optB88-vdW run on (100)-oriented intermetallic SrPdAl3 surface in No. 107, thickness t = 13.0 Å finished: work function Φ = 3.96 eV
PET-MAD-S 1.6 (machine-learned potential) run on Ir4Bi3SbSe4 in No. 146 finished: aggregate shear-wave velocity VS = 2.475 km/s, Debye temperature ΘD from the average sound velocity = 296.0 K
TM run on Ti4V2C3N3 in No. 99, neutral vacancy on the titanium sublattice (site 2 of 4), simulation box of 48 atoms finished: near-Fermi-level density of states (DOS, window half-width ≈ 0.4 eV) = 0.404 states/eV per atom
HSE06 hybrid DFT run on CdZn5S2Se4 in No. 156, neutral cadmium on the zinc site (site 4 of 5), 36-atom host supercell, chemical potentials taken from the elemental phases finished: energy of formation = 0.39 eV
optB86b-vdW run on Sn3Se4 (tin selenide) in No. 12, (110) surface, thickness t = 7.6 Å finished: computed band-gap energy = 0.48 eV
DFT (PBEsol) run on Ba2Cd2Sb3 in C2/m, Ag substituting for Cd (site 1 of 2), 12.5% Ag finished: near-Fermi-level density of states (DOS, window half-width ≈ 0.4 eV) = 0.286 states/eV per atom
HSE06 hybrid DFT run on Nb3In in Pm-3n (remark: doubtful: it includes the strain energy of another functional's geometry) finished: formation energy = -0.05 eV atom⁻¹
DFT (PBEsol) run on intermetallic Au3AgSn3 in No. 148 finished: volume per atom = 22.9 Å³/atom
r2SCAN+D3(BJ) run on RhTeBr in No. 12, freestanding sheet, number of layers: 2 finished: electron effective mass = 0.33 m₀
HISS run on intermetallic NiPdAuZn in No. 47 (remark: doubtful: the cell isn't fully relaxed) finished: K0 = 143 GPa
DFT (PBEsol) run on (001)-oriented intermetallic Sr8Ca surface in No. 139, thickness t = 5.9 Å finished: γ_surf = 0.39 J m-2
SCAN0 run on 1T-SnSe2 finished: computed largest eigenvalue gap in the neighborhood of the Fermi level = 2.096 eV, computed highest occupied to lowest unoccupied eigenvalue gap = 2.096 eV [observed: band gap = 1.0 eV (n-type)]
HSE06 hybrid DFT run on intermetallic TiMoAuAl in No. 47, hafnium substitutional on titanium, substituted fraction x = 1/8 finished: near-Fermi-level density of states (DOS, window half-width ≈ 0.4 eV) = 0.433 states/eV per atom
HSEsol+SOC run on (11-20)-oriented InAlPSb surface in No. 160, thickness t = 4.2 Å finished: computed band-gap energy = 2.16 eV
DFT (PBEsol) run on Rb2CdF4 in I4/mmm finished: stiffness matrix element C13 = 25.93 GPa, stiffness matrix element C33 = 73.86 GPa, stiffness matrix element C44 = 12.57 GPa, Poisson's ratio (Voigt–Reuss–Hill average) = 0.322, isotropic aggregate VP = 3.772 km/s, aggregate shear-wave velocity VS = 1.932 km/s
HSE03 run on CoNiB in Fdd2, Al substituting for Co, 1 in 8 finished: near-Fermi-level density of states (DOS, window half-width ≈ 0.4 eV) = 0.410 states/eV per atom